First-principles data

With LAK on r2SCAN geometries, we obtain for a Ga atom (bonded to 5 O; 3.50 Å from the defect) at interstitial H (charge -1; as a hydroxyl; nearest metals Ga at 2.4 Å, Ga at 2.5 Å, In at 3.1 Å, Ga at 3.3 Å and Ga at 3.3 Å) in amorphous indium gallium zinc oxide with an atomic ratio of In:Ga:Zn = 1:2:1 (remark: such values missed their lab check; a learned potential made the glass; metals trap two of the electrons, and in HSE06 such forms are almost never as stable as charge +1; includes a lasting rearrangement of the glass) a quadrupole coupling C_Q of ⁷¹Ga of -8.7 MHz.

With r2SCAN, we obtain for V_Si near the interface in SiO$_{2}$/4H-SiC model 3, with SiO$_{2}$ on both polar faces (distance 5.8 Å into the 4H-SiC layer from interface 1, 4H-SiC Si-face (0001) / SiO$_{2}$, site with 4 bonds to C) (remark: one site in one model; the defect moves or rebonds away from this site; includes a wider rearrangement of the stack; the same calculation in HSE06 missed its lab check) a transition level above valence band of 4H-SiC (+2/+1) of 0.96 eV and a transition level above valence band of 4H-SiC (+1/0) of 1.67 eV.

Calculations on an ordered monolayer of the phosphonic acid C8H19O3P (R-PO(OH)2 → RPO3* + H2, R = octyl) on adsorbate-free Rh(111) surface (1-molecule cell, 3.22 molecules/nm²) with BEEF-vdW on rev-vdW-DF2 geometries (remark: this kind of calculation missed its lab check; such changes were mostly too negative) yield a change in work function on coating of -0.61 eV.

Calculations on an O atom (bonded to 2 In and 1 Zn; 2.52 Å from the defect) at an O vacancy holding one H (charge -1; as H on metal; the missing O was bonded to 3 In and 1 Ga; nearest metals Ga at 1.8 Å, In at 2.2 Å, In at 2.4 Å, In at 2.5 Å and Ga at 3.4 Å) in amorphous In-Ga-Zn oxide (In:Ga:Zn = 2:1:2) with r2SCAN (remark: not checked against measurements; a learned potential made the glass; it may ionize in a larger cell; metals trap two of the electrons, and in HSE06 such forms are almost never as stable as charge +1; without the cell's charged background, about 0.2 eV higher per unit of positive charge; with the core hole its sign may differ) yield an initial-state O 1s binding-energy shift (relative to its element's mean in the defect-free film) of -0.94 eV and an initial-state O 1s binding-energy shift (relative to the same atom without the defect) of -0.30 eV.

With RPBE//r2SCAN+rVV10, we obtain for the reaction H(surface) + HBr(g) → Br(surface) + H2(g) on 4H-SiC(000$\bar{1}$) with a full H monolayer on the surface C atoms, after 9.2 nm⁻² of the H have been replaced by Br (lateral cell area of 0.98 nm²) (remark: r2SCAN+rVV10 missed its lab check on metals; a rebuilt layer, which a real surface needn't reach; on the hexagonally stacked one of this polytype's two terraces) a mean reaction energy (from zero up to this coverage) of 1.74 eV and a mean reaction energy (from 6.1 per nm² up to this coverage) of 2.82 eV.

With r2SCAN+rVV10//rev-vdW-DF2, we obtain for Al(CH$_{3}$)$_{2}$Cl(ads) → Al(CH$_{3}$)$_{2}$(ads) + Cl(ads) on Al-terminated Ni$_{2}$Al$_{3}$(10$\bar{1}$1) (remark: the same calculation in rev-vdW-DF2 missed its lab check) an activation barrier from the adsorbed reactant of 0.26 eV and an energy of the transition state relative to the gas-phase reactant of -1.58 eV.

With TASK on r2SCAN geometries, we obtain for InGaZnO$_{4}$ (R3m) doped with tungsten to 7.7×10²⁰ atoms/cm³ (6.25% of the zinc sites) (Ga and Zn each in their own layers, supercell of neutral dopants, lattice constants from undoped r2SCAN, 3m dopant site, SOC not included) (remark: not checked against measurements) a Fermi level above the conduction band edge of 1.321 eV.

With DD-PBE0 on HSE06 geometries, we obtain for La on Hf's site next to interstitial H in HfZrO4 (Pc) (polar orthorhombic phase, Hf and Zr in alternate (001) planes, charge -1, spin 1/2, about C1 symmetry, nucleus: Hf with 7 O at 2.07 to 2.20 Å, 3.39 Å from the atom with the most spin) (remark: this charge is never the stable one) a net spin on the atom (in its Voronoi cell) of 0.044 electrons.

With HSE06, we obtain for a defect pair of F at the O position and Ca at the Y position in C-type O$_{3}$Y$_{2}$ (charge -1, spin 1/2, on the Y site with 6 O at a mean 2.28 Å, about C1 symmetry, nucleus: O with 4 Y at 2.21 to 2.30 Å, 4.55 Å from the atom with the most spin) (remark: the sign means little, as η is near 1) a quadrupole coupling eQVzz/h of ¹⁷O of -1.07 MHz and a field-gradient asymmetry η of 0.97.

Calculations on cation–anion codoped Pca2₁ ZrO$_{2}$ (La on 6.25% of cation sites, H on 3.12% of anion sites) (fully relaxed, one Zr$_{30}$La$_{2}$O$_{62}$H$_{2}$ SQS, lowest unconstrained polarization switching pathway found for 32 f.u.) with r2SCAN+rVV10 yield a volume per cation site (at the transition state) of 34.17 Å³ and a calculated band gap (at the transition state) of 4.22 eV.

Calculations on Al(Me-amd)(C2H5)2 adsorbed on Al/Cu-terminated η2-CuAl(001) (axes b < c < a) (Me-amd: N,N'-dimethylacetamidinate) with optB88-vdW//rev-vdW-DF2 (remark: the same calculation in rev-vdW-DF2 missed its lab check) yield an adsorption energy (negative if bound) of -2.11 eV and a formation energy (against Al(s), CH4(g), NH3(g) and H2(g)) of 3.70 eV.

Calculations on gaseous Ga(EtCp) (name: (ethylcyclopentadienyl)gallium) with binary-encounter-Bethe (BEB) theory on G0W0 levels//ωB97X-D3(BJ) (remark: not checked against measurements) yield an electron-impact ionization rate coefficient (Maxwellian electrons, kT = 2 eV) of 1e-15 m³/s, an electron-impact ionization rate coefficient (Maxwellian electrons, kT = 3 eV) of 6.4e-15 m³/s, an electron-impact ionization rate coefficient (Maxwellian electrons, kT = 5 eV) of 3.5e-14 m³/s and an electron-impact ionization rate coefficient (Maxwellian electrons, kT = 10 eV) of 1.6e-13 m³/s.